Simulation summary

At the r2SCAN on HSE06 geometries level, the vacancy–Li complex (v_O–Li_Ga) in monoclinic gallium sesquioxide (charge -1, spin 1/2, on the O site with 3 Ga at a mean 1.91 Å and the Ga site with 6 O at a mean 2.00 Å, about C1 symmetry, nucleus: O with 3 Ga at 1.83 to 1.95 Å, 3.26 Å from the atom with the most spin) (remark: this charge is never the stable one; in a test radical the isotropic part was over 25% off the all-electron value) shows a ¹⁷O isotropic hyperfine coupling constant of -13.4 MHz and an anisotropic ¹⁷O hyperfine coupling constant b (A∥ = a + 2b) of -2.68 MHz.

At the B3LYP-D4/C-PCM level, the third transition state in the aqueous cleavage of the Ta-O bond of TaO(OH)2-OTaO(OH)2 (a cluster model of Ta2O5) by acetic acid (3 further explicit waters, etchant at 1 mol/L, a path on which the metal first binds the new group; at this point: H transfer) shows a Ta-O bond distance (bond to the leaving group) of 2.309 angstrom and an imaginary frequency (absolute value) of 657 cm⁻¹.

At the GGA-PBEsol level, the band of the Ge-Si stretch of SiH2 bonded to Cl and Ge (one mode per cell) at the reacting site before the step SiH2Cl* → SiH* + HCl(g) (at two bonded surface atoms (Ge-SiH2Cl and Ge-H)) on H-terminated Si(110) (apart from the reaction site) (in-plane cell area of 1.3 nm²) (remark: not checked against measurements; less sure, as it couples to atoms that were held; rough, from few k-points) shows an IR intensity per cell summed over both in-plane directions of 1.3 km/mol.

At the DD-PBE0 on HSE06 geometries level, the Ti–F complex (Ti_Si–F_C) in 4H-carborundum in No. 186 (4H polytype, charge 0, spin 1/2, on the hexagonal site of Si and the quasi-cubic site of C, about Cs symmetry, nucleus: Si with 3 C at 1.86 to 1.93 Å, 2.88 Å from the atom with the most spin, mean of 2 alike) (remark: the isotropic part lacks core polarization) shows an isotropic ²⁹Si hyperfine parameter A_iso of -70.0 MHz and a ²⁹Si anisotropic hyperfine parameter b (with A∥ = a + 2b) of -12.2 MHz.

According to rev-vdW-DF2, AlH2Cl adsorbed on Al-terminated NiAl(100) has a change in zero-point energy upon adsorption of 0.06 eV, a net QTAIM charge on the adsorbate of -1.13 e, a ΔΦ_ads at an area of 1.0 nm² per adsorbate of 0.73 eV and a highest harmonic vibrational frequency of the adsorbate of 1491 cm⁻¹.

According to HSE06 on r2SCAN geometries, an In atom (bonded to 5 O at 2.10 to 2.14 Å) in amorphous indium-zinc oxide (5:1 In:Zn) (defect-free, melt-quenched sample 7) (remark: such values missed their lab check, which had only other elements; a learned potential made the glass) has a QCC C_Q for In-115 of 296 MHz.

According to ωB97X-D3(BJ), gas-phase H2S activation by RhCl(PF3) through oxidative addition to yield RhH(SH)Cl(PF3) has a Rh partial charge in the first reactant (Hirshfeld scheme) of 0.35 e, a second reactant's reacting S–H bond length of 1.34 angstrom, a Mayer bond order in reactant 2 of the S–H bond involved in the reaction of 0.99 and a Hirshfeld charge on S in the second reactant of -0.13 e.

At the r2SCAN+rVV10//rev-vdW-DF2 level, SiH3SiH2 adsorbed on Ru/Si-terminated CsCl-type RuSi(110) precovered with 12.3 O per nm² (in-plane cell area 0.97 nm²) (remark: the same calculation in rev-vdW-DF2 missed its lab check on clean surfaces; the surface itself rearranges; the layer rearranges into a lower form than its reference; a bond is so stretched that an adsorbate may be little more than its pieces; an adsorbed state may be short-lived; the search may have missed a lower arrangement of the layer; may include a further rebuilding of the surface; the clean surface was searched harder than the layer) shows a shift in adsorption energy vs. the clean surface (positive if weaker) of 2.19 eV.

According to HSE06 on r2SCAN geometries, an In atom (bonded to 5 O; 3.23 Å from the defect) at an O vacancy (charge 0; the missing O was bonded to 1 In and 2 Zn; nearest metals Zn at 1.7 Å, Zn at 1.8 Å, In at 1.8 Å, In at 3.2 Å and Ga at 3.5 Å) in amorphous 3:1:2 indium-gallium-zinc oxide (remark: such values missed their lab check, which had only other elements; a learned potential made the glass) has a QCC C_Q for In-115 of -206 MHz.

At the r2SCAN + harmonic transition-state theory level, a silicon dangling bond back-bonded to three silicon atoms near the interface of Al2O3 with Si(001) (0.5 Å into the Si from interface 2, the lower (001) face of Si against Al2O3, total charge 0, reaction: Si-H → bare Si + H on a nearby anion) (remark: one path at one site in one model; only H's modes are counted; no tunnelling; the same calculation in HSE06 missed its lab check) shows a forward kinetic isotope effect, kH/kD, at 125 °C of 2.3, a forward kinetic isotope effect, kH/kD, at 400 °C of 1.8, a deuterium kinetic isotope effect (kH/kD) for the backward reaction at 125 °C of 4.5 and a deuterium kinetic isotope effect (kH/kD) for the backward reaction at 400 °C of 2.5.

According to HSE, the Mg–Ag complex (Mg_Zn–Ag_Zn) in zinc monoxide (ZnO) (charge 0, spin 1/2, about C1 symmetry, nucleus: O with 3 Zn at 1.94 to 1.99 Å and 1 Ag at 2.08 Å, 2.08 Å from the atom with the most spin) has an integrated p spin density inside the atomic PAW sphere of 0.140 electrons.

At the harmonic transition-state theory on r2SCAN+rVV10//rev-vdW-DF2 level, Ir(100): Ir(C2H4)(acac)* -> Ir(C2H4)* + acac* (acac: acetylacetonate) (remark: the same calculation in rev-vdW-DF2 missed its lab check on barriers; the saddle is mainly another motion than the bond's breaking) shows a log10 kf(200 °C) in s⁻¹ of 9.8, a log10 kf(300 °C) in s⁻¹ of 10.3, a log10 kf(400 °C) in s⁻¹ of 10.7 and a base-10 logarithm of the per-site reverse rate constant in s⁻¹ at 300 °C and unit coverages of 8.9.

At the PBE0-D3(BJ)/SMD//B3LYP-D4 level, neutral Si–O bond hydrolysis in Si(OH)2F–OSiH3 (SiO2 cluster model) in water (associative reaction in pure water with 2 more waters included explicitly) (remark: this method missed its lab check) shows a Gibbs energy ΔG of the post-reactive complex relative to the reactants at infinite separation (25 °C) of 18.5 kJ/mol.

According to harmonic transition-state theory on RPBE//rev-vdW-DF2, the reaction Rh(acac)(cod)* → Rh(CH3C(O)CHC(CH2)O)(cod)* + H* on Rh(211) (acac: acetylacetonate, cod: 1,5-cyclooctadiene) has a log10 kf(200 °C) in s⁻¹ of 7.7, a log10 kf(300 °C) in s⁻¹ of 8.6, a log10 kf(400 °C) in s⁻¹ of 9.2, a base-10 logarithm of the per-site reverse rate constant in s⁻¹ at 300 °C and unit coverages of 5.3 and a log10 of the reaction probability per incident gas molecule at 300 °C of -8.7.

According to LAK on r2SCAN geometries, the metal with the most spin at an O vacancy (charge +1) in amorphous 2:1:1 indium-gallium-zinc oxide (remark: not checked against measurements; a learned potential made the glass; the isotropic part lacks core polarization; such forms are almost never the stable ones; some sites may ionize in a larger cell) has an a_iso(¹¹⁵In), mean of 18 In sites of 2510 MHz, a ¹¹⁵In isotropic hyperfine constant A_iso (lowest of the 18 sites at which that atom is In) of 1203 MHz, an A_iso(¹¹⁵In) (max. of 18 sites where that metal is In) of 4073 MHz, a spread (1σ) of the ¹¹⁵In Fermi contact coupling constant over 18 sites where that is In of 1033 MHz and a ¹¹⁵In Fermi-contact hyperfine coupling, mean of the 11 sites with 4 bonded O of 2899 MHz.

At the HSE level, Ti on Hf's site next to Zr on Hf's site in HfO2 in Pca21 (charge -2, spin 1, about C1 symmetry, nucleus: Ti with 7 O at 2.15 to 2.40 Å, part of the defect and with the most spin) (remark: transition-metal guests' couplings missed their lab check; much of the isotropic part may be the PAW potential's error; the electron may be partly the host's own; the orbital term is left out, and may be large) shows a principal value of A(⁴⁷Ti) with the smallest magnitude of 38.2 MHz, a principal value of A(⁴⁷Ti) with the second-largest magnitude of 42.3 MHz, a ⁴⁷Ti principal hyperfine coupling constant (largest in magnitude) of 45.2 MHz and a core correction A1c to the isotropic ⁴⁷Ti HFCC of 51.1 MHz.